Simulation summary

When grain boundary diffusion of Ni along the Σ5 (210)[001] symmetric tilt grain boundary in fcc Cu is calculated with RPBE (remark: the same calculation in r2SCAN missed its lab check; may depend on the cell's width), the Q along [001] (formation + migration) is 0.78 eV, the change in diffusion activation energy from bulk to boundary (direction of lowest activation energy) is -1.20 eV and the activation energy in the easiest direction minus the bulk value, plus the segregation energy is -1.20 eV.